Relaxed structures from a DFT study of these cases:
- W on Ga's site with added H near the interface of amorphous SiO2 on amorphous InGaZnO4
- W on Ga's site near the interface of amorphous SiO2 on amorphous InGaZnO4

They can include metastable forms and reference structures, such as a clean host or a free molecule. Learned potentials proposed many of the starting structures, and made any amorphous part.

A periodic cell (Ga19In20O150Si35WZn20, charge +2, net moment 1 μB), relaxed in r2SCAN:
245
Lattice="11 0 0 0 11 0 0 0 26.3236" pbc="T T T"
O 6.876 4.577 0.005
Si 9.321 10.125 0.106
O 4.741 10.317 0.091
O 7.628 9.999 0.181
O 6.72 1.928 0.427
O 9.764 0.591 0.472
Zn 0.459 5.824 0.545
O 1.553 7.513 0.515
Zn 8.847 2.192 0.598
O 4.64 3.789 0.584
Ga 6.284 0.188 0.731
O 2.159 2.535 0.73
O 2.087 10.44 0.832
In 5.399 5.837 0.917
O 9.556 6.077 0.974
O 6.609 7.529 1.167
O 10.011 9.08 1.175
In 8.615 7.616 1.858
Ga 0.926 8.78 1.866
Zn 3.028 3.905 1.96
In 1.927 1.044 2.199
O 9.083 3.314 2.154
O 1.103 4.789 2.168
O 6.075 10.814 2.503
O 4.328 5.45 2.697
Zn 4.653 9.401 2.676
Ga 10.729 3.671 2.831
O 2.765 8.486 2.818
O 0.013 7.55 3.102
O 6.014 2.882 3.181
O 0.746 10.274 3.173
O 0.486 2.077 3.316
O 3.539 10.965 3.346
O 3.168 2.574 3.449
Zn 7.882 2.575 3.422
Zn 3.696 7.026 3.749
O 8.169 8.565 3.651
Ga 5.583 4.555 3.788
Zn 0.871 5.972 3.83
Zn 7.489 10.342 3.809
O 7.05 5.666 3.912
In 5.076 1.23 4.02
Ga 2.287 9.846 4.122
O 8.572 0.923 4.171
O 5.16 8.263 4.292
O 10.422 4.612 4.473
In 10.654 0.66 4.609
Zn 6.873 7.441 4.83
In 9.974 8.241 4.775
O 2.435 6.186 4.97
Ga 2.567 2.228 5.163
O 6.284 10.929 5.291
O 1.718 0.6 5.424
In 8.464 4.987 5.356
O 4.813 4.608 5.47
O 7.357 3.216 5.571
O 2.582 9.063 5.715
O 10.101 10.007 5.769
O 4.248 1.864 5.923
O 8.614 6.999 5.877
Zn 5.144 9.368 5.947
O 10.158 1.941 6.249
Zn 10.927 3.733 6.247
O 0.201 7.162 6.153
In 7.974 1.247 6.29
O 1.924 3.586 6.307
Ga 3.204 5.005 6.289
Ga 1.945 7.538 6.502
Ga 5.732 3.551 6.726
O 6.216 7.99 7.031
O 9.522 4.813 7.292
In 2.059 10.547 7.253
O 6.216 1.882 7.546
O 3.084 6.423 7.462
Ga 9.977 6.708 7.491
O 4.277 10.178 7.506
Ga 4.595 1.008 7.66
O 6.645 4.917 7.721
Zn 9.931 9.98 7.686
O 4.092 3.942 7.936
O 7.933 10.7 7.866
Ga 7.485 8.861 8.018
Zn 10.52 1.765 8.238
O 1.683 8.679 8.232
O 2.833 1.282 8.33
Zn 5.6 6.557 8.315
O 9.217 8.234 8.303
O 0.347 0.035 8.421
O 8.639 2.203 8.402
Ga 2.499 3.09 8.48
Ga 8.032 3.97 8.583
O 0.675 3.309 8.813
O 0.326 6.262 8.808
Ga 7.109 1.184 9.233
In 2.272 6.988 9.401
O 5.197 0.64 9.594
Ga 10.784 4.734 9.621
O 4.397 7.576 9.598
In 4.785 9.582 9.581
Zn 5.066 3.943 9.835
O 6.822 8.896 9.759
O 6.794 3.082 9.875
O 8.943 4.918 9.915
Zn 0.907 9.604 9.887
O 3.303 3.073 10.293
O 6.115 5.765 10.489
O 3.193 5.671 10.726
O 2.973 10.071 10.745
In 3.206 1.102 10.849
O 10.326 10.235 10.807
O 7.742 0.505 10.892
In 8.406 9.446 10.984
O 1.364 8.056 11.127
Ga 7.845 5.737 11.2
O 0.481 4.92 11.341
Ga 4.675 6.584 11.325
O 9.752 2.456 11.368
Zn 2.316 4.167 11.542
Ga 10.579 0.845 11.688
In 7.72 2.508 11.725
O 8.753 7.284 11.665
O 1.293 1.536 11.849
O 5.698 2.419 12.294
O 4.759 8.373 12.281
In 0.351 6.79 12.401
Zn 10.426 3.82 12.562
O 7.673 4.512 12.58
In 2.599 8.997 12.664
O 3.589 1.031 12.999
O 4.606 5.618 13.096
O 7.672 9.345 13.13
O 9.963 0.034 13.325
O 2.257 6.839 13.425
O 5.902 0.023 13.537
Si 5.063 1.493 13.474
O 2.445 4.113 13.48
O 10.186 5.538 13.629
Zn 8.744 7.709 13.57
O 10.559 8.383 13.623
W 5.764 9.123 13.687
Zn 8.039 0.172 13.817
O 1.399 10.267 13.819
In 1.827 1.905 13.911
In 6.015 4.107 13.865
Si 3.142 5.546 13.91
O 8.178 2.056 14.021
O 10.819 2.698 14.096
Si 10.859 9.902 14.117
O 3.982 9.261 14.533
O 6.345 7.685 14.646
O 5.16 2.413 14.759
Si 9.447 2.537 14.952
Si 9.739 5.435 15.177
O 8.577 6.652 15.311
O 9.053 4.02 15.505
O 6.38 5.159 15.542
O 3.447 5.624 15.496
O 10.281 10.001 15.645
Si 6.97 6.581 15.753
O 2.141 1.914 15.878
O 10.966 5.726 16.145
O 9.727 1.535 16.18
Si 4.016 9.687 16.16
O 5.359 10.596 16.211
O 7.86 10.781 16.413
Si 9.476 0.003 16.634
O 2.702 10.448 16.633
O 4.366 3.708 17.049
Si 3.547 5.077 17.024
Si 2.431 0.997 17.142
O 4.317 8.399 17.051
Si 6.481 0.183 17.23
O 6.684 7.216 17.185
O 6.276 1.77 17.405
O 2.032 4.903 17.585
Si 0.536 5.512 17.645
O 3.752 1.403 18.008
Si 4.927 2.517 17.961
O 4.383 6.074 18.005
Si 5.248 7.425 17.954
O 1.192 1.009 18.169
O 9.893 10.764 18.157
O 0.567 7.003 18.271
O 10.533 4.555 18.48
O 6.429 10.468 18.672
Si 10.871 0.737 19.036
O 10.007 2.083 19.282
O 5.326 3.096 19.421
O 5.707 8.054 19.369
O 2.592 8.107 19.599
Si 1.141 7.388 19.723
Si 10.296 3.591 19.767
Si 5.842 9.601 19.909
O 4.315 9.973 20.305
O 0.262 0.045 20.425
O 3.095 4.009 20.416
O 0.148 8.411 20.482
O 1.316 6.027 20.56
O 0.628 3.518 20.665
Si 4.675 3.864 20.675
O 9.083 4.147 20.706
O 5.229 5.381 20.857
Si 3.308 8.839 20.867
Si 1.751 4.572 21.09
O 6.708 9.808 21.242
Si 0.583 9.743 21.315
O 2.154 9.603 21.697
O 4.035 7.684 21.755
O 4.936 3.034 22.034
Si 4.998 6.422 22.077
Si 8.802 3.989 22.295
O 6.468 6.97 22.422
O 7.515 3.06 22.544
O 1.911 4.714 22.684
O 10.796 9.85 22.696
Si 6.728 10.392 22.78
O 6.045 0.855 22.867
O 8.879 8.065 22.866
Si 6.084 2.453 23.006
O 10.147 3.438 23
O 8.528 5.43 23.055
O 8.306 10.631 23.103
Si 7.834 6.905 23.241
O 4.359 5.578 23.333
Si 9.415 9.507 23.414
O 6.056 9.387 23.83
Si 2.907 5.071 23.893
O 5.757 2.903 24.534
Si 10.562 3.448 24.572
O 2.342 6.362 24.717
O 0.729 2.36 24.824
O 2.961 3.713 24.794
O 7.552 6.951 24.85
O 9.704 9.477 24.996
O 2.981 0.935 25.148
O 2.828 9.108 25.078
O 10.899 4.939 25.166
O 9.121 3.185 25.316
Si 2.238 2.386 25.433
In 8.702 5.284 25.624
In 6.164 8.487 25.634
Si 2.746 7.592 25.695
Si 3.142 10.488 25.91
Si 5.942 3.24 26.102
O 4.3 7.296 26.169

A periodic cell (Ga19In20O150Si35WZn20, charge +2, net moment 1 μB), relaxed in r2SCAN:
245
Lattice="11 0 0 0 11 0 0 0 26.3236" pbc="T T T"
O 6.883 4.548 0.014
Si 9.327 10.095 0.117
O 4.729 10.281 0.123
O 7.632 9.97 0.175
O 6.718 1.897 0.407
O 9.763 0.556 0.513
O 1.557 7.47 0.517
Zn 8.846 2.163 0.599
O 4.641 3.758 0.579
Zn 0.454 5.787 0.573
Ga 6.289 0.158 0.721
O 2.146 2.494 0.73
O 2.067 10.397 0.818
In 5.411 5.809 0.919
O 9.549 6.029 1.001
O 6.617 7.505 1.182
O 10.01 9.035 1.176
Zn 3.037 3.871 1.943
In 8.621 7.582 1.882
Ga 0.937 8.745 1.863
In 1.906 0.999 2.19
O 9.105 3.239 2.188
O 1.106 4.743 2.191
O 6.091 10.794 2.497
Zn 4.651 9.374 2.642
O 4.35 5.415 2.695
O 2.766 8.452 2.813
Ga 10.741 3.625 2.869
O 0.027 7.496 3.094
O 6.064 2.855 3.19
O 0.758 10.25 3.154
O 3.537 10.933 3.312
O 0.527 2.052 3.39
O 3.204 2.547 3.423
Zn 7.914 2.482 3.451
Zn 3.715 6.997 3.738
O 8.2 8.537 3.69
Ga 5.606 4.525 3.786
Zn 7.451 10.29 3.84
O 7.074 5.639 3.931
Zn 0.882 5.924 3.856
In 5.068 1.208 3.974
Ga 2.292 9.817 4.117
O 8.593 0.832 4.231
O 5.184 8.237 4.255
O 10.422 4.553 4.515
In 10.674 0.613 4.657
In 10.013 8.173 4.783
Zn 6.877 7.408 4.856
O 2.463 6.154 4.96
Ga 2.577 2.221 5.126
O 6.225 10.912 5.288
O 1.774 0.58 5.404
In 8.467 4.952 5.374
O 4.829 4.597 5.461
O 7.349 3.175 5.628
O 2.674 9.021 5.7
O 10.534 9.859 5.783
O 4.284 1.886 5.889
O 8.641 6.973 5.908
Zn 5.093 9.319 5.926
O 0.235 7.038 6.148
In 7.924 1.211 6.333
O 10.11 1.873 6.315
O 1.919 3.552 6.293
Zn 10.911 3.656 6.306
Ga 3.219 4.98 6.288
Ga 1.963 7.513 6.494
Ga 5.715 3.527 6.731
O 6.225 7.94 6.984
In 2.035 10.496 7.216
O 9.484 4.766 7.326
O 3.105 6.399 7.455
Ga 10.023 6.645 7.515
O 4.314 10.159 7.527
Ga 4.571 0.988 7.576
O 6.188 1.848 7.635
Zn 10.037 9.865 7.647
O 8.153 10.54 7.583
O 6.62 4.906 7.73
O 4.048 3.884 7.888
Ga 7.546 8.823 7.889
O 1.681 8.627 8.197
O 2.835 1.226 8.256
Zn 10.407 1.661 8.301
O 0.374 0.002 8.441
Ga 2.432 3.013 8.398
Zn 5.704 6.604 8.393
O 9.243 8.144 8.355
O 8.54 2.177 8.548
Ga 8.022 4.003 8.592
O 0.605 3.234 8.735
O 0.377 6.169 8.81
In 2.325 6.923 9.386
Ga 6.926 1.397 9.458
Ga 10.815 4.649 9.643
O 4.378 7.635 9.616
O 6.86 9.037 9.625
In 4.791 9.619 9.588
O 5.155 0.672 9.719
Zn 4.882 4.037 9.773
O 6.677 3.26 9.942
Zn 0.973 9.597 9.881
O 8.977 4.869 9.965
O 3.173 3.014 10.217
O 6.33 6.133 10.431
O 3.521 5.511 10.555
O 2.93 10.068 10.749
In 8.47 9.406 10.835
O 10.345 10.247 10.757
In 3.188 1.092 10.859
O 7.77 0.62 11.04
O 1.418 8.001 11.069
Ga 7.968 5.865 11.196
O 0.613 4.931 11.3
Ga 4.794 6.66 11.315
O 9.833 2.542 11.36
Zn 2.456 4.203 11.543
Ga 10.572 0.869 11.629
O 9.028 7.318 11.635
In 7.814 2.805 11.749
O 1.289 1.501 11.865
O 5.766 2.504 12.315
In 0.265 6.826 12.312
O 4.782 8.45 12.264
Zn 10.757 3.766 12.606
O 7.609 4.731 12.61
In 2.593 8.978 12.671
O 7.624 9.309 12.912
O 3.639 1.078 12.976
Zn 7.987 0.306 13.15
O 4.612 5.731 13.078
O 9.956 0.049 13.253
O 2.236 6.897 13.379
O 5.931 0.08 13.523
Si 5.104 1.565 13.468
O 2.469 4.189 13.451
O 10.269 5.495 13.595
Zn 8.757 7.825 13.558
O 10.597 8.42 13.617
W 5.768 9.193 13.687
O 1.391 10.326 13.825
In 1.803 1.666 13.939
O 8.204 2.1 13.885
In 5.97 4.192 13.884
Si 3.135 5.622 13.888
O 10.865 2.625 14.135
Si 10.832 9.947 14.099
O 3.986 9.3 14.539
O 6.391 7.791 14.67
O 5.17 2.47 14.764
Si 9.424 2.52 14.897
Si 9.752 5.428 15.121
O 8.598 6.669 15.232
O 9.043 4.02 15.424
O 6.37 5.241 15.546
O 3.457 5.682 15.474
O 10.25 10.039 15.611
Si 7.005 6.646 15.744
O 2.203 1.907 15.867
O 10.937 5.718 16.143
O 9.611 1.541 16.156
Si 4.022 9.71 16.174
O 5.346 10.639 16.218
O 7.835 10.709 16.544
Si 9.428 0.005 16.627
O 2.702 10.452 16.669
O 4.366 3.734 17.026
Si 3.561 5.113 17
O 4.345 8.414 17.044
Si 2.456 1.014 17.158
O 6.731 7.259 17.191
Si 6.462 0.2 17.268
O 6.288 1.798 17.397
O 2.044 4.941 17.557
Si 0.53 5.505 17.633
Si 4.942 2.551 17.944
Si 5.281 7.444 17.948
O 3.774 1.429 18.018
O 4.417 6.091 17.984
O 9.953 10.766 18.121
O 1.21 1.082 18.169
O 0.536 6.988 18.281
O 10.559 4.519 18.473
O 6.327 10.529 18.728
Si 10.896 0.74 19.021
O 10.002 2.061 19.299
O 5.338 3.137 19.4
O 5.705 8.069 19.375
O 2.562 8.072 19.628
Si 1.102 7.368 19.738
Si 10.309 3.57 19.768
Si 5.796 9.609 19.942
O 0.314 0.026 20.392
O 3.103 4.046 20.404
O 4.268 9.944 20.359
O 0.109 8.398 20.487
O 1.262 6.008 20.583
O 0.644 3.485 20.665
Si 4.682 3.878 20.665
O 9.103 4.142 20.706
O 5.256 5.383 20.873
Si 3.273 8.796 20.905
Si 1.747 4.56 21.091
Si 0.561 9.73 21.311
O 6.676 9.797 21.271
O 2.115 9.543 21.742
O 4.015 7.646 21.784
O 4.934 3.025 22.013
Si 5 6.404 22.102
Si 8.805 3.976 22.29
O 7.514 3.046 22.528
O 6.459 6.972 22.461
O 1.919 4.684 22.686
O 10.745 9.889 22.669
Si 6.69 10.381 22.807
O 6.02 0.851 22.88
O 8.876 8.058 22.881
Si 6.079 2.449 22.993
O 10.143 3.422 23.006
O 8.526 5.415 23.055
O 8.263 10.615 23.151
O 4.369 5.538 23.347
Si 7.839 6.891 23.253
Si 9.397 9.508 23.424
Si 2.914 5.031 23.897
O 6.005 9.386 23.86
O 5.76 2.911 24.52
Si 10.559 3.419 24.576
O 2.35 6.319 24.724
O 0.723 2.325 24.822
O 2.958 3.67 24.794
O 7.568 6.932 24.866
O 9.727 9.475 24.999
O 2.98 0.896 25.149
O 2.834 9.066 25.078
O 10.9 4.906 25.183
O 9.119 3.155 25.322
Si 2.231 2.345 25.431
In 8.709 5.258 25.633
In 6.168 8.455 25.642
Si 2.751 7.551 25.698
Si 3.138 10.447 25.91
Si 5.944 3.217 26.093
O 4.306 7.263 26.176

A periodic cell (Ga19In20O150Si35WZn20, charge +3), relaxed in r2SCAN:
245
Lattice="11 0 0 0 11 0 0 0 26.3236" pbc="T T T"
O 6.88 4.558 0.035
Si 9.323 10.117 0.115
O 7.628 9.978 0.184
O 4.701 10.287 0.171
O 6.707 1.908 0.407
O 9.758 0.575 0.526
Zn 0.46 5.809 0.522
O 1.552 7.489 0.513
Zn 8.839 2.177 0.569
O 4.632 3.774 0.585
Ga 6.28 0.168 0.725
O 2.14 2.506 0.731
O 2.039 10.4 0.834
In 5.392 5.819 0.912
O 9.561 6.056 0.983
O 6.59 7.52 1.177
O 10.009 9.06 1.178
In 8.6 7.601 1.833
Ga 0.926 8.78 1.837
Zn 3.038 3.874 1.942
O 9.107 3.305 2.127
In 1.917 1.022 2.193
O 1.122 4.773 2.151
O 6.083 10.817 2.507
Zn 4.644 9.401 2.61
O 4.335 5.434 2.702
Ga 10.745 3.662 2.812
O 2.767 8.472 2.805
O 0.044 7.545 3.099
O 6.026 2.873 3.189
O 0.742 10.261 3.187
O 0.517 2.086 3.345
O 3.531 10.954 3.337
Zn 7.892 2.564 3.371
O 3.191 2.562 3.45
O 8.168 8.536 3.643
Zn 3.713 7.019 3.722
Ga 5.59 4.544 3.784
Zn 0.907 5.963 3.779
Zn 7.503 10.325 3.792
O 7.054 5.661 3.923
In 5.078 1.214 4.005
O 8.569 0.926 4.141
Ga 2.295 9.817 4.107
O 5.16 8.27 4.26
O 10.442 4.615 4.459
In 10.647 0.648 4.585
In 9.982 8.223 4.746
Zn 6.867 7.436 4.807
O 2.45 6.173 4.965
Ga 2.562 2.2 5.146
In 8.489 4.985 5.336
O 6.302 10.919 5.293
O 1.7 0.584 5.442
O 4.825 4.583 5.475
O 7.386 3.222 5.573
O 2.612 9.057 5.715
O 9.98 10.013 5.713
O 4.232 1.812 5.926
O 8.644 6.989 5.901
Zn 5.135 9.364 5.907
O 10.146 1.933 6.234
Zn 10.943 3.715 6.203
O 0.22 7.207 6.166
In 7.967 1.232 6.255
O 1.938 3.558 6.315
Ga 3.213 4.973 6.281
Ga 1.984 7.504 6.45
Ga 5.778 3.55 6.713
O 6.223 7.966 6.98
O 9.553 4.793 7.298
In 2.099 10.543 7.254
O 6.248 1.891 7.529
O 3.098 6.4 7.455
Ga 9.992 6.708 7.476
O 4.304 10.163 7.505
Ga 4.639 0.997 7.645
Zn 9.901 10.028 7.61
O 6.679 4.899 7.724
O 4.112 3.914 7.949
Ga 7.507 8.838 7.937
O 7.924 10.696 7.89
Zn 10.559 1.77 8.201
O 1.73 8.678 8.246
Zn 5.626 6.534 8.286
O 9.247 8.255 8.312
O 0.351 0.018 8.363
O 2.885 1.249 8.408
O 8.678 2.163 8.438
Ga 2.521 3.068 8.495
Ga 8.089 3.947 8.549
O 0.702 3.297 8.827
O 0.328 6.282 8.823
Ga 7.154 1.156 9.254
In 2.303 6.979 9.386
In 4.844 9.551 9.543
O 5.29 0.613 9.568
Ga 10.81 4.733 9.619
O 4.429 7.537 9.606
O 6.829 8.827 9.679
Zn 0.659 9.405 9.709
Zn 5.107 3.873 9.791
O 6.837 3.039 9.858
O 8.959 4.896 9.921
O 3.332 3.075 10.325
O 6.108 5.677 10.427
O 10.26 10.2 10.692
In 3.261 1.08 10.83
O 3.13 5.723 10.802
In 8.409 9.335 10.869
O 3.293 10.033 10.934
O 7.771 0.445 11.057
O 1.347 8.099 11.109
Ga 7.828 5.736 11.157
O 9.785 2.454 11.329
O 0.524 4.902 11.334
Ga 4.705 6.503 11.288
Ga 10.562 0.806 11.569
Zn 2.388 4.141 11.611
O 8.633 7.318 11.633
In 7.756 2.625 11.705
O 1.307 1.359 11.793
O 5.723 2.428 12.279
O 5.12 8.323 12.27
In 0.536 6.724 12.449
Zn 10.53 3.785 12.558
O 7.662 4.576 12.585
In 2.532 9.094 12.625
O 3.588 1.087 13.003
O 4.678 5.676 13.097
Zn 8 0.254 13.237
O 7.618 9.27 13.243
O 9.969 10.986 13.215
O 2.415 7.057 13.442
O 5.881 0.007 13.465
Si 5.08 1.507 13.463
O 2.387 4.354 13.505
Zn 8.806 7.626 13.537
O 10.602 8.36 13.542
O 10.211 5.556 13.601
W 5.788 9.101 13.706
In 1.728 1.593 13.917
O 8.193 2.046 13.916
In 6.045 4.11 13.904
Si 3.221 5.681 13.931
O 1.37 10.289 13.893
O 10.843 2.622 14.052
Si 10.8 9.875 14.089
O 4.1 9.308 14.59
O 5.224 2.401 14.76
O 6.292 7.721 14.778
Si 9.444 2.481 14.887
Si 9.75 5.412 15.153
O 8.579 6.637 15.284
O 9.072 3.982 15.42
O 3.527 5.755 15.514
O 6.404 5.166 15.571
O 10.193 9.948 15.585
O 2.194 1.891 15.826
Si 6.992 6.584 15.81
O 9.711 1.484 16.113
O 10.957 5.714 16.137
Si 4.081 9.725 16.247
O 5.411 10.638 16.233
O 7.87 10.737 16.593
Si 9.468 10.968 16.63
O 2.741 10.462 16.669
O 4.391 3.755 17.011
Si 3.58 5.132 17.026
Si 2.476 1.035 17.139
O 4.391 8.422 17.096
Si 6.497 0.226 17.31
O 6.74 7.181 17.264
O 6.319 1.823 17.416
O 2.055 4.939 17.541
Si 0.544 5.508 17.638
Si 4.963 2.577 17.943
O 3.802 1.449 17.979
O 4.406 6.096 18.047
Si 5.298 7.43 18.017
O 10.036 10.739 18.104
O 1.248 1.11 18.165
O 0.55 6.993 18.275
O 10.565 4.519 18.459
O 6.327 10.548 18.758
Si 10.936 0.748 19.014
O 10.017 2.057 19.268
O 5.334 3.164 19.402
O 5.731 8.081 19.423
O 2.561 8.078 19.641
Si 1.096 7.38 19.741
Si 10.313 3.565 19.755
Si 5.797 9.628 19.977
O 0.35 0.047 20.39
O 3.102 4.083 20.396
O 4.262 9.95 20.372
O 0.103 8.42 20.478
O 1.235 6.017 20.585
O 0.647 3.486 20.652
Si 4.677 3.903 20.67
O 9.098 4.133 20.683
O 5.265 5.401 20.887
Si 3.266 8.803 20.922
Si 1.738 4.573 21.089
Si 0.559 9.745 21.312
O 6.672 9.826 21.302
O 4.007 7.654 21.8
O 2.105 9.541 21.761
O 4.917 3.043 22.015
Si 4.997 6.417 22.118
Si 8.798 3.989 22.27
O 7.5 3.073 22.519
O 6.448 6.999 22.486
O 1.912 4.689 22.684
O 10.723 9.922 22.655
Si 6.677 10.412 22.836
O 6.007 0.88 22.896
O 8.867 8.084 22.886
Si 6.068 2.478 22.995
O 10.138 3.429 22.983
O 8.53 5.435 23.026
O 8.246 10.639 23.191
Si 7.843 6.904 23.251
O 4.361 5.548 23.358
Si 9.389 9.533 23.429
Si 2.904 5.037 23.897
O 5.971 9.427 23.885
O 5.754 2.944 24.522
Si 10.549 3.425 24.553
O 2.333 6.324 24.726
O 0.71 2.332 24.82
O 2.948 3.677 24.797
O 7.577 6.936 24.868
O 9.735 9.496 25.002
O 2.822 9.081 25.083
O 2.965 0.9 25.165
O 10.886 4.912 25.163
O 9.103 3.163 25.291
Si 2.218 2.354 25.43
In 8.703 5.258 25.632
In 6.161 8.456 25.633
Si 2.742 7.561 25.69
Si 3.119 10.454 25.924
Si 5.937 3.232 26.097
O 4.296 7.271 26.165

A periodic cell (Ga19In20O150Si35WZn20, charge +3), relaxed in r2SCAN:
245
Lattice="11 0 0 0 11 0 0 0 26.3236" pbc="T T T"
O 6.878 4.571 0.015
Si 9.329 10.116 0.118
O 4.739 10.304 0.081
O 7.635 9.99 0.19
O 6.724 1.919 0.429
O 9.782 0.574 0.508
Zn 0.454 5.819 0.529
O 1.547 7.506 0.508
Zn 8.855 2.172 0.551
O 4.641 3.776 0.587
Ga 6.281 0.176 0.722
O 2.151 2.521 0.72
O 2.091 10.422 0.822
In 5.385 5.828 0.908
O 9.551 6.063 0.972
O 6.583 7.526 1.166
O 10.005 9.059 1.186
In 8.587 7.604 1.827
Zn 3.026 3.881 1.946
Ga 0.918 8.764 1.856
O 9.092 3.299 2.113
In 1.912 1.025 2.176
O 1.103 4.774 2.156
O 6.048 10.805 2.493
O 4.311 5.436 2.696
Zn 4.62 9.394 2.652
Ga 10.726 3.658 2.809
O 2.741 8.472 2.825
O 0.028 7.529 3.102
O 5.998 2.868 3.185
O 0.731 10.268 3.153
O 0.503 2.081 3.33
Zn 7.862 2.548 3.331
O 3.167 2.559 3.45
O 3.51 10.95 3.351
O 8.146 8.53 3.639
Zn 3.679 7.01 3.734
Ga 5.557 4.537 3.787
Zn 0.878 5.946 3.801
Zn 7.471 10.315 3.779
O 7.021 5.651 3.918
In 5.046 1.217 4.01
O 8.542 0.916 4.121
Ga 2.258 9.834 4.126
O 5.13 8.258 4.278
O 10.404 4.601 4.454
In 10.621 0.639 4.557
In 9.957 8.19 4.749
Zn 6.843 7.428 4.804
O 2.426 6.155 4.982
Ga 2.518 2.19 5.142
In 8.448 4.967 5.333
O 6.268 10.917 5.269
O 1.673 0.562 5.431
O 4.788 4.57 5.477
O 7.335 3.21 5.579
O 2.537 9.044 5.725
O 10.023 9.986 5.687
O 4.189 1.813 5.929
O 8.605 6.975 5.892
Zn 5.124 9.369 5.921
In 7.938 1.231 6.235
O 10.132 1.902 6.222
Zn 10.893 3.695 6.204
O 0.197 7.15 6.164
O 1.885 3.549 6.304
Ga 3.177 4.945 6.296
Ga 1.956 7.48 6.458
Ga 5.724 3.513 6.712
O 6.183 7.95 6.979
O 9.504 4.78 7.288
In 2.01 10.514 7.265
O 6.179 1.841 7.514
O 3.14 6.412 7.456
Ga 9.965 6.676 7.478
O 4.242 10.128 7.506
Zn 9.824 10.013 7.571
Ga 4.55 0.968 7.651
O 6.588 4.873 7.745
O 7.869 10.648 7.815
O 4.042 3.894 7.95
Ga 7.477 8.781 7.97
Zn 10.498 1.745 8.215
Zn 5.439 6.505 8.159
O 9.233 8.224 8.301
O 1.658 8.652 8.268
O 2.787 1.22 8.385
O 8.613 2.158 8.358
O 0.258 10.976 8.396
Ga 2.466 3.037 8.512
Ga 8.018 3.932 8.562
O 0.648 3.269 8.849
O 0.323 6.238 8.815
Ga 7.087 1.124 9.166
In 2.27 6.976 9.402
O 5.169 0.612 9.553
Ga 10.765 4.715 9.627
O 4.404 7.492 9.629
In 4.82 9.525 9.553
O 6.804 8.813 9.699
Zn 0.525 9.368 9.719
Zn 5.082 3.825 9.811
O 6.808 2.99 9.86
O 8.919 4.905 9.896
O 3.289 3.041 10.329
O 6.059 5.559 10.53
O 7.657 0.398 10.84
O 3.046 5.703 10.84
In 3.227 1.048 10.872
O 10.24 10.159 10.863
In 8.32 9.388 10.976
O 3.31 9.999 10.996
O 1.297 8.071 11.121
Ga 7.79 5.667 11.186
Ga 4.66 6.437 11.297
O 9.711 2.361 11.362
O 0.4 4.864 11.383
Zn 2.245 4.1 11.556
Ga 10.562 0.78 11.725
In 7.684 2.357 11.7
O 8.487 7.304 11.695
O 1.291 1.421 11.853
O 5.694 2.408 12.317
O 5.169 8.286 12.262
Zn 10.14 3.866 12.536
In 0.499 6.704 12.47
O 7.811 4.403 12.561
In 2.481 9.052 12.638
O 3.553 1.104 13.053
O 4.673 5.586 13.104
O 2.394 6.93 13.436
O 7.631 9.315 13.387
O 9.926 10.993 13.378
Si 5.053 1.478 13.502
O 2.423 4.192 13.5
O 5.861 10.99 13.505
Zn 8.795 7.619 13.568
O 10.583 8.35 13.602
O 10.145 5.611 13.651
W 5.77 9.076 13.709
In 1.791 1.978 13.913
In 6.129 4.04 13.884
Si 3.22 5.569 13.926
O 1.388 10.241 13.897
O 10.789 2.75 14.031
Zn 8.026 0.152 14.089
O 8.173 2.05 14.081
Si 10.841 9.862 14.15
O 4.087 9.26 14.591
O 5.233 2.375 14.794
O 6.255 7.676 14.77
Si 9.474 2.547 14.962
Si 9.744 5.46 15.216
O 8.563 6.663 15.356
O 9.086 4.028 15.532
O 6.413 5.129 15.543
O 3.494 5.661 15.512
O 10.282 9.945 15.684
Si 6.963 6.559 15.809
O 2.125 1.932 15.879
O 10.988 5.767 16.149
O 9.829 1.521 16.155
Si 4.071 9.705 16.234
O 5.437 10.582 16.211
O 7.907 10.841 16.389
O 2.75 10.476 16.631
Si 9.537 0.009 16.655
O 4.396 3.728 17.046
Si 3.562 5.089 17.039
Si 2.445 1.025 17.144
O 4.365 8.419 17.115
Si 6.527 0.203 17.253
O 6.695 7.146 17.261
O 6.303 1.782 17.429
O 2.04 4.896 17.565
Si 0.56 5.541 17.653
O 3.774 1.427 17.996
Si 4.95 2.54 17.971
O 4.365 6.084 18.047
Si 5.266 7.41 18.022
O 1.214 1.002 18.178
O 9.909 10.785 18.184
O 0.626 7.032 18.269
O 10.538 4.598 18.476
O 6.485 10.451 18.671
Si 10.893 0.766 19.06
O 10.028 2.117 19.261
O 5.346 3.121 19.426
O 5.742 8.055 19.42
O 2.637 8.139 19.61
Si 1.186 7.419 19.729
Si 10.302 3.625 19.761
Si 5.888 9.61 19.933
O 4.362 9.998 20.316
O 3.106 4.014 20.402
O 0.272 0.084 20.454
O 0.189 8.446 20.476
O 0.636 3.549 20.65
O 1.353 6.053 20.558
Si 4.684 3.883 20.683
O 9.086 4.171 20.695
O 5.225 5.404 20.867
Si 3.342 8.874 20.885
Si 1.769 4.589 21.082
Si 0.61 9.772 21.328
O 6.761 9.828 21.253
O 2.185 9.649 21.698
O 4.053 7.715 21.78
O 4.94 3.048 22.037
Si 5.006 6.441 22.094
Si 8.809 4.008 22.286
O 6.479 6.98 22.434
O 7.518 3.084 22.534
O 1.927 4.712 22.676
O 10.821 9.853 22.708
Si 6.76 10.411 22.794
O 6.067 0.87 22.862
O 8.891 8.081 22.877
Si 6.095 2.467 23.004
O 10.157 3.446 22.978
O 8.544 5.444 23.059
O 8.334 10.651 23.131
Si 7.848 6.919 23.249
O 4.366 5.591 23.345
Si 9.438 9.517 23.428
O 6.074 9.405 23.834
Si 2.914 5.068 23.892
O 5.768 2.906 24.534
Si 10.564 3.442 24.551
O 2.332 6.351 24.715
O 0.729 2.353 24.808
O 2.964 3.708 24.791
O 7.562 6.955 24.859
O 9.73 9.48 25.009
O 2.981 0.927 25.139
O 2.824 9.098 25.063
O 10.895 4.928 25.162
O 9.116 3.173 25.282
Si 2.236 2.378 25.419
In 8.701 5.271 25.615
In 6.155 8.481 25.625
Si 2.738 7.585 25.685
Si 3.141 10.477 25.894
Si 5.947 3.234 26.104
O 4.291 7.289 26.163
